Simulation summary

The (110) surface of Bi2Pd in Fm-3m (14.3 Å film) was studied in DFT-PBEsol, where its vacuum work function equals 4.30 eV.

Within DFT-PBEsol, a (10-10)-oriented rhombohedral In1 Sb1 Se2 surface in R-3m, rhombohedral (4.8 Å slab) is found to have a vacuum work function of 4.49 eV.

A two-dimensional crystal of monoclinic tantalum manganese sulfide (TaMn2S6) in C2/m, monoclinic (1-layer slab) was studied in rVV10, where its vacuum work function equals 5.56 eV.

A (001)-oriented surface of tetragonal hafnium titanium germanide (HfTiGe) in I4/mmm, tetragonal (14.7 Å slab) was studied in DFT-r2SCAN, where its vacuum work function equals 3.29 eV.

A (110)-oriented surface of tetragonal Fe3CoPt4 intermetallic in P4/mmm, tetragonal (5.7 Å slab) was studied in WC, where its vacuum work function equals 4.79 eV.

Within DFT-HSE06, the (110) surface of VMo in Fd-3m (4.3 Å film) is found to have a vacuum work function of 4.60 eV.

Within DFT-PBEsol, a (100)-oriented surface of tetragonal Co2AgCu intermetallic in I4/mmm, tetragonal (3.6 Å slab) is found to have a vacuum work function of 4.63 eV.

Within r2SCAN+SOC, a (100)-oriented surface of tetragonal La4Ag3Sn intermetallic in I4/mmm, tetragonal (10.8 Å slab) is found to have a vacuum work function of 2.96 eV.